Calculated properties

Formula  Symmetry  Method  Calculated maximum bandgap in the neighbourhood of the Fermi energy [eV]  Calculated HOMO-LUMO gap [eV]
cesium tin gallium fluoride CsSnGaF$_6$  P1  HISS  6.069  6.069